ordered Ga0.5In0.5S [R3m] | r²SCAN | direction-averaged hole mass mh (harmonic mean): 0.447 m_0 | GH: 13.22 GPa | Young's modulus E in the Hill approximation: 33.27 GPa | single-crystal elastic constant C11: 83.03 GPa | single-crystal elastic constant C12: 35.13 GPa
TiSiC2 [R3m], -1% biaxial strain in the (0001) plane | r²SCAN | lattice parameter a: 3.152 Å | lattice parameter c: 32.12 Å | mass density: 3.604 g cm⁻³ | average distance from each atom to its closest neighbor: 1.930 Å | smallest first-neighbour distance of silicon: 1.883 Å | maximum first-shell Si–neighbour separation r_max: 1.919 Å
SrCaAg4S4 [C2/m], on the lattice of BaCaAg4S4 | DD-RSH-CAM | computed smallest direct gap: 2.163 eV
ordered Mg0.5Zn0.5PbAs2 [I-4], -1.2% uniaxial strain along [100] | HSE06 | cell volume per atom: 27.7 A^3/atom
YNiSi [P-6m2] | AM05 | heat of formation: -0.82 eV atom⁻¹
Zr3IrCoNiAl3 [P-6] | PET-OMat-S (machine-learned potential) | single-crystal elastic constant C44: 95.28 GPa | Poisson's ratio (Hill): 0.308 | longitudinal wave speed cL in a polycrystal: 5.488 km s⁻¹ | isotropic aggregate VS: 2.889 km s⁻¹ | elastic-constant Debye temperature TD: 378.7 K
Ba2CrO4 [I4/mmm] | PBEsol+DMFT | largest long-lived d-shell local moment in the paramagnetic state: 1.892 μB | largest unscreened (instantaneous) d-shell local moment: 2.335 μB | m*/m_band: 3.551
Ga4AlN2As3 [R3m] | r2SCAN+SOC | heat of formation: -0.25 eV atom⁻¹
La2NbAsO8 [I-4m2] | GGA-PBEsol | average electron effective mass: 0.87 m_0
In4Al3PAs6 [R3m] | r2SCAN+D3(BJ) | heat of formation: -0.44 eV atom⁻¹
VMoN [P4/nmm], on the lattice of NbMoN | HISS | wavenumber of the lowest-lying optical phonon at the Brillouin zone centre (negative if imaginary): -142.4 1/cm
CdSn3Se4 [P4/mmm], +3% shear strain between [100] and [001] | HSE03 | computed Eg: 0.00 eV
PbCd4SeTe4 [R3m] | rev-vdW-DF2 | direction-averaged hole mass mh (harmonic mean): 0.260 m_0
TaWTi2C4 [P3m1] | PET-OMat-S (machine-learned potential) (remark: doubtful: the cell is unstable against strain in DFT) | bulk modulus: 261 GPa
Ba2Au3 [R-3m] | HSE06 | N(E) within ~0.2 eV of EF: 0.468 states/eV per atom | GH: 13.98 GPa | Young's modulus E in the Hill approximation: 36.82 GPa | single-crystal elastic constant C11: 61.11 GPa | single-crystal elastic constant C12: 35.72 GPa | single-crystal elastic constant C13: 23.01 GPa
HfAu4Al3 [P4/mmm] | HISS | computed Eg: 0.00 eV
Mo3Cr [Immm], +2% biaxial strain in the (001) plane, other dimensions held | LDA | N(E) within ~0.2 eV of EF: 0.712 states/eV per atom | avg. Fermi velocity vF: 5.690 10⁵ m/s
Ca3Ag2Ga [P4/mmm] | r²SCAN | N(E) within ~0.2 eV of EF: 0.569 states/eV per atom | free-carrier plasma energy averaged over all directions: 5.280 eV | ħω_p,ab: 5.695 eV | ħω_p,c: 4.335 eV | directionally averaged resistivity–mean free path product: 13.74 10⁻¹⁶ Ω m² | basal-plane ρλ: 11.80 10⁻¹⁶ Ω m²
ordered Ta0.5Nb0.5WC [P3m1] | HSE06 | computed Eg: 0.00 eV
Hf2ZrGa3 [Cmmm] | HISS | cell volume per atom: 18.3 A^3/atom
ordered VI1.25Br0.75 [Cm] | rVV10 (remark: not the ground state) | GH: 12.51 GPa | Young's modulus E in the Hill approximation: 31.97 GPa | maximum phonon frequency at Γ (simulation cell): 224.1 1/cm | highest spin magnetic moment among all atomic sites: 2.701 μB | E_mix (ref. VI2 and VBr2, both P-3m1): 12.29 meV atom⁻¹ | Poisson's ratio (Hill): 0.278
CsNa2LaI6 [R3] | HSE06 | computed smallest direct gap: 4.499 eV
Al3P2N [P-4m2] | GGA-PBEsol | cell volume per atom: 16.4 A^3/atom
ordered Ba0.5Ca0.5Te [P4/mmm] | r²SCAN | mean clamped-ion dielectric constant: 5.634 | zero-frequency electronic refractive index (directional average): 2.373
Al3BP4 [Cm] | GGA-PBEsol | bulk modulus: 96 GPa
Cs2RbTlPd2S4 [Cm], +3.38% shear strain between [001] and [010] | HSE06 | computed smallest direct gap: 2.322 eV
Ga2AlIn2N5 [R3m] | HISS | computed smallest direct gap: 2.324 eV | direction-averaged hole mass mh (harmonic mean): 0.602 m_0
AcCuOTe [P4/nmm] | HSE06 | computed smallest direct gap: 2.196 eV
In6PSb5 [C222], at 0.5 GPa | r²SCAN | wavenumber of the lowest-lying optical phonon at the Brillouin zone centre (negative if imaginary): 39.53 1/cm
Y2FeZnC [P4/mmm], +2.4% uniaxial strain along [110] | GGA-PBEsol (remark: without LO-TO splitting) | highest phonon wavenumber at q = 0 (without LO–TO splitting): 758 1/cm
HgCdSSe [P63mc], on the lattice of HgZnSSe | N12-SX | computed Eg: 0.99 eV
RbLiZnS2 [C2/c], +1.5% biaxial strain in the (100) plane | HSE06 | computed smallest direct gap: 3.727 eV